Simulation summary

PBEsol gives Bi(Pb) in PbSiGe2 (R3m) (1 out of 7) a density of states within about 0.4 eV of the Fermi level of 0.205 states/eV per atom.

PBEsol gives neutral B(i) in cubic Laves phase HfZn2 (supercell size: 24 atoms) a density of states within about 0.4 eV of the Fermi level of 0.749 states/eV per atom.